formula  symmetry  case  functional  result
ScTaNb  P3m1  -  sX-LDA  calculated band-gap energy 0.00 eV
TiNb4Mo5  P4/mmm  -  GGA-PBEsol  volume 16.1 Å^3/atom
Pd8SeS  P-4  -1.6% uniaxial strain along [100]  SevenNet-l3i5 (machine-learned potential)  volume 15.7 Å^3/atom
Fe4Pt5Ni  No. 123  -  r²SCAN  density of states within about 0.2 eV of the Fermi energy 0.774 states/eV per atom; spin polarisation in the vicinity of the Fermi level -62.50 %; maximum site-projected spin moment 3.256 μ_B